{"compound": "Sr₂Cd₃O₅", "space_group": "Cmmm", "method": "DFT-PBEsol", "lowest optical phonon at the zone centre (negative if imaginary) [cm⁻¹]": -182.5}